Simulation summary

amorphous InGaZnO4, O atom (bonded to 1 In, 1 Ga and 2 Zn; 3.40 Å from the defect) at interstitial H (charge +1; as a hydroxyl; nearest metals Zn at 2.3 Å, Zn at 2.3 Å, Zn at 2.6 Å, Zn at 2.6 Å and In at 2.8 Å)
functional: LAK on r2SCAN geometries
remark: such values missed their lab check; a learned potential made the glass
¹⁷O NMR quadrupolar coupling parameter C_Q: 1.88 MHz